Task: estimate the r²SCAN ΔSCF on r²SCAN+rVV10 geometries result for a surface Zn atom (bonded to 4 O, and to F of the adsorbate; 1.1 Å below the adsorbate-free surface's top heavy atom) beside intact adsorbed ClF3 on hydroxyl-terminated wurtzite ZnO(0001) with bridging OH at a surface density of 5.6 nm⁻² (at a coverage of 0.92/nm²) (remark: its lab check passed, but had no case like this; the slab has an unscreened polarization field; partly dissociated, with a bond stretched by over 18%; at best metastable, as a reacted form is lower; a bond of the surface opens).
Answer: final-state (screening) part of the Zn 2p3/2 shift (relative to the substrate's own line) 0.40 eV